First-principles data

Q: What does r²SCAN+rVV10 give for Ge_Se in free-standing puckered monolayer GeSe (remark: the same atoms are lower as another defect; such values missed their lab check)?
A: The (+1/0) CTL above the VBM is -0.17 eV, the (+1/0) CTL below the CBM is 1.78 eV, the position of the +1/0 defect transition level relative to E_vac is -5.16 eV, the (0/−1) CTL above the VBM is 1.04 eV, the (0/−1) CTL below the CBM is 0.56 eV and the position of the 0/-1 defect transition level relative to E_vac is -3.94 eV.

Task: estimate the r²SCAN+rVV10 result for tBuOH adsorbed on amorphous HfO2 with 6.7 OH per nm² (undissociated, 0.84 molecules/nm²) (remark: one small patch, and a learned potential made the glass).
Answer: Bader charge on the adsorbate (net, positive for electron loss) 0.03 e and vacuum level shift upon adsorption -0.42 eV

Task: estimate the r²SCAN+rVV10 result for H2O adsorbed on a full inhibitor layer of acetylacetone (enol) (bound by Hacac → C5H7O2* + ½ H2; 2.5 per nm²) on Ru (0001), bare (simulation cell cross-section 1.57 nm²).
Answer: dipole moment change per cell upon adsorption (positive end outward = positive) 0.11 e Å, ΔΦ_ads -0.13 eV, zero-point correction to the adsorption energy, ΔE_ZPE 0.12 eV and harmonic entropy change of adsorption, ΔS_ads(250 °C, 1 bar) -159 J/(mol K)

Q: What does r²SCAN+rVV10 give for O2 adsorbed on GaN(0001), with NH2 on three in four of the top Ga atoms and NH3 on the rest (coverage 0.95 per nm², intact) (remark: the slab has an unscreened polarization field)?
A: The Bader charge on the adsorbate (net, positive for electron loss) is -0.01 e, the vacuum level shift upon adsorption is -0.03 eV and the adsorbate magnetic moment, Hirshfeld spin analysis, magnitude is 1.98 μB.

Q: What does RPBE//r²SCAN+rVV10 give for the reaction Sc(acac)* + F* + Hacac(g) → Sc(acac)2* + HF(g) at a top Sc atom (originally bonded to 5 F) on ScF3(100) at its fivefold site (1.62 nm^2 surface supercell) (remark: not checked against measurements; a state may be metastable; crowded by its periodic images)?
A: The ΔE_rxn for the ligand-uptake step is 1.74 eV.

Q: What does ωB97M-V//ωB97X-D3(BJ) give for the gas-phase dissociation VEtCl3 → VCl3 + C2H5 (remark: not checked against measurements)?
A: The bond cleavage energy at 0 K is 1.59 eV.

Q: What does DFT-HSE06 give for amorphous gallium zinc oxide (1:2 Ga:Zn) with one O replaced by N (O site, original bond lengths 1.92 Å (Ga) and 1.96, 1.99, 2.09 Å (Zn)) (remark: a learned potential made the glass; not checked against measurements, and a related check on crystals missed; a single hole may be bound too weakly; one site in one model)?
A: The (+1/0) CTL below the CBM is 1.19 eV, the (0/−1) CTL below the CBM is 1.61 eV, the (+1/0) CTL above the VBM is 1.37 eV and the (0/−1) CTL above the VBM is 0.95 eV.

Q: What does r²SCAN + transition-state theory with a kT/h prefactor give for an AsGaIn≡As• centre near the interface of Al2O3 on As-terminated In0.5Ga0.5As(001) (1.3 Å into the In0.5Ga0.5As from interface 1, the upper As-terminated (001) face of In0.5Ga0.5As against Al2O3, total charge 0, reaction: As-H → bare As + H in a nearby bond) (remark: one path at one site in one model; the bonds that change differ from those named; a higher saddle may be missing; not checked against measurements)?
A: The decadic logarithm of the forward rate constant in 1/s, corrected for zero-point energy, at 125 °C is -0.5, the decadic logarithm of the forward rate constant in 1/s, corrected for zero-point energy, at 400 °C is 5.2, the log10 of the ZPE-corrected reverse rate constant in s⁻¹ at 125 °C is 4.9 and the log10 of the ZPE-corrected reverse rate constant in s⁻¹ at 400 °C is 8.4.

Task: estimate the rev-vdW-DF2//r²SCAN+rVV10 result for the reaction MoCl5 → MoCl4* + Cl* at a full inhibitor layer of ethanol (bound by EtOH + OH* → C2H5O* + H2O; 4.1 per nm²), less one molecule per cell, on amorphous TiO2 with 4.1×10¹⁴ OH/cm² (simulation cell cross-section 1.46 nm²) (remark: not checked against measurements; from a constrained structure, not a true saddle; one patch of a glass that a learned potential made; the constraint may raise the top).
Answer: ΔE‡ relative to the separated reactants -1.06 eV, activation energy Ea referenced to the adsorbed state 0.23 eV and transition-state destabilization by the inhibitor (positive if raised), inhibited minus uninhibited surface at their respective best sites 0.04 eV

Q: What does r²SCAN + T-matrix and Boltzmann transport give for La on Al's site in wurtzite AlN [P63mc] (neutral, 1e20 defects/cm³, averaged over directions) (remark: this method missed its lab check)?
A: The drop in κ_lat at T = 300 K is 69 % and the increase in thermal resistivity at 300 K is 6.4 m K/kW.

Task: estimate the DFT-HSE06 result for nitrogen substituting for oxygen in amorphous InGaZnO4 generated with a cooling rate of 3 K/ps (host O site with Zn/Ga/In/In neighbours originally at 1.96/2.02/2.19/2.26 Å) (remark: a learned potential made the glass; not checked against measurements, and a related check on crystals missed; a single hole may be bound too weakly; one site in one model).
Answer: (+1/0) CTL below the CBM 0.71 eV, (0/−1) CTL below the CBM 1.16 eV, (+1/0) CTL above the VBM 1.78 eV and (0/−1) CTL above the VBM 1.33 eV

Task: estimate the ωB97M-V//ωB97X-D3(BJ) result for gaseous Sc(vinyl)Cl2 (name: dichloro(vinyl)scandium).
Answer: Sc(3d) character of the attached electron's orbital in the anion's rearranged structure 60 %, Sc(4s) character of the attached electron's orbital in the anion's rearranged structure 25 %, share of the molecular orbital holding the rearranged anion's excess electron that falls outside the free atoms' occupied shells 16 % and rms radius of the added electron's orbital after rearrangement of the anion 1.6 Å

Task: estimate the RPBE result for a single Ru adatom on Mo(110) with Pd in a quarter of its top layer (remark: not checked against measurements; the added element's arrangement is assumed).
Answer: minimum activation energy for surface diffusion by hopping 1.216 eV and adatom–surface atom exchange barrier, Eex 0.760 eV

Task: estimate the HSE06 on r²SCAN geometries result for an O atom (bonded to 1 In and 2 Ga at 1.84 to 2.22 Å) in non-crystalline In–Ga–Zn oxide with [In]:[Ga]:[Zn] = 4:1:1 (quenched structure 2, no defects) (remark: such values missed their lab check; a learned potential made the glass).
Answer: oxygen-17 quadrupolar coupling C_Q 4.39 MHz

Q: What does RPBE + dilute-defect thermodynamics give for copper dialuminide [I4/mcm] (0.2 at.% Cu-rich) (remark: the same calculation in r2SCAN missed its lab check on diffusion in compounds)?
A: The Q_eff for basal-plane diffusion via Al vacancies at 300 °C, E_f + Em is 1.49 eV, the Q_eff for basal-plane diffusion via Cu vacancies at 300 °C, E_f + Em is 2.33 eV, the Q_eff ⊥ c (300 °C, Al antisite-vacancy pair, formation + migration) is 3.56 eV, the Q_eff (E_f + Em) for diffusion via Al interstitials, ⊥ c, 300 °C is 2.16 eV and the Q_eff (E_f + Em) for diffusion via Cu interstitials, ⊥ c, 300 °C is 1.71 eV.

Task: estimate the LAK on r²SCAN geometries result for an In atom (neighbours O at 2.07, 2.08, 2.15, 2.17 and 2.31 Å; nearest metal Zn at 2.92 Å; 3.84 Å from the defect) at an O vacancy (charge +1; the missing O was bonded to 2 In and 2 Zn; nearest metals In at 1.8 Å, In at 2.3 Å, Zn at 2.5 Å, Zn at 2.9 Å and Zn at 2.9 Å) in a-InZnO (In:Zn = 1:3) (remark: a learned potential made the glass; it may ionize in a larger cell; this form is never the stable one in HSE06).
Answer: integrated s spin density within the atom's PAW sphere 0.003 electrons, on-site p spin magnetisation within the PAW radius 0.000 electrons and spin-up minus spin-down d occupation in the atom's PAW sphere 0.000 electrons

Q: What does scalar-relativistic PBE0 give for an isolated pair of neutral Cr and Zn atoms (lowest electronic state found, relative to the separate atoms) (remark: not checked against measurements)?
A: The interaction potential at an internuclear distance of 0.6 Å is 624.7 eV, the interaction potential at an internuclear distance of 0.7 Å is 358.3 eV, the interaction potential at an internuclear distance of 0.8 Å is 218.9 eV, the interaction potential at an internuclear distance of 0.9 Å is 138.2 eV, the interaction potential at an internuclear distance of 1 Å is 88.92 eV and the interaction potential at an internuclear distance of 1.1 Å is 57.92 eV.

Task: estimate the transition-state theory on rev-vdW-DF2//r²SCAN+rVV10 result for the reaction HfCp(NMe2)3 → C11H22HfN3* + H* (by C-H scission; HfCp(NMe2)3 = (cyclopentadienyl)tris(dimethylamido)hafnium) at a full inhibitor layer of CF3COOH (bound by CF3COOH → C2O2F3* + ½ H2; 6.1 per nm²), less one molecule per cell, on bare Cu(111) (1.48 nm² cell, gas at 10 Pa) (remark: not checked against measurements; an unconfirmed saddle; the inhibitors move aside, over an unknown barrier; with estimated vibrations).
Answer: base-10 logarithm of the reactive sticking coefficient, 250 °C -7.8

Task: estimate the TASK on r²SCAN+rVV10 geometries result for (001)-oriented polar orthorhombic Hf0.5Zr0.5O2 (space group Pca2_1) between short-circuited titanium-terminated TiN(111) electrodes (8 cation planes thick, ordered alloy, rock-salt TiN strained to fit the film, abrupt single-domain model, polarization counted from cubic fluorite, with 1/2 N added for each outermost cation at its top interface) (remark: not checked against measurements; a band edge is near the Fermi level in r2SCAN+rVV10, so carriers may spill into the film; such voltages were far off in lab checks, mostly with the wrong sign).
Answer: built-in potential at zero displacement field (top minus bottom electron barrier) 0.01 V

Q: What does optB88-vdW//rev-vdW-DF2 give for the reaction Al(N(CH3)2)I2* → AlI2* + N(CH3)2* on Al/Sc-terminated Al3Sc(111) (remark: this method puts whole depositions too far uphill)?
A: The ΔE of reaction with adsorbates at infinite separation is 0.46 eV.

Task: estimate the transition-state theory on CCSD(T)//PBE0-D3(BJ) result for the gas-phase reaction AsH2(tBu) + HF → AsH2F + isobutane (remark: not checked against measurements; the barrier from the reactants' complex may be much higher).
Answer: base-10 logarithm of the per-molecule reaction rate in s⁻¹ at 200 °C and p(co-reactant) = 100 Pa -24.0, base-10 logarithm of the per-molecule reaction rate in s⁻¹ at 300 °C and p(co-reactant) = 100 Pa -19.3 and base-10 logarithm of the per-molecule reaction rate in s⁻¹ at 400 °C and p(co-reactant) = 100 Pa -16.0

Task: estimate the r²SCAN+rVV10//rev-vdW-DF2 result for the formation of CH3NCH2* and H* from N(CH3)2* on the Mo/N-terminated β-Mo2N(001) slab (remark: the same calculation in rev-vdW-DF2 missed its lab check).
Answer: ETS − EIS, with the adsorbed reactant as initial state 0.54 eV

Task: estimate the DFT-PBEsol result for the Ru_Si substitutional defect at the (131) twin boundary in C54-type TiSi2 (solute coverage of one atom per 0.73 nm², a < b < c setting) (remark: not checked against measurements).
Answer: segregation energy at the most stable site, relative to a substitutional site in bulk TiSi2 (negative = favorable segregation) -1.42 eV

Task: estimate the optB88-vdW//rev-vdW-DF2 result for the dissociation of adsorbed MoO(OH)Cl2 into adsorbed MoOCl2 and OH on the Si-terminated Mo5Si3(110) surface (remark: the same calculation in rev-vdW-DF2 missed its lab check; a bond is so stretched that an adsorbate may be little more than its pieces; the barrier may be far too high, as the path may not begin at the reactant's lowest pose; no saddle, as the path falls straight to the products).
Answer: forward barrier on the proposed reaction coordinate, measured from the adsorbed reactant 0.49 eV